Computed values

crystal	case	method	remark	ground-state QTAIM charge of Al [e]	atoms-in-molecules (AIM) charge on Al with the core vacancy present and its charge counted [e]
a-Al₂O₃ with F coverage of 7.2 nm⁻²	surface Al atom (bonded to F and 3 O, and to F of the adsorbate; 1.3 Å below the adsorbate-free surface's top heavy atom) beside reacted XeF2 (split into Xe (with no bond to the surface) and 2 × F (on Al)), coverage 0.90 per nm²	r2SCAN on r2SCAN+rVV10 geometries	one small patch, and a learned potential made the glass; the surface is metastable, as it has a lower form; other products may be lower	2.52	2.99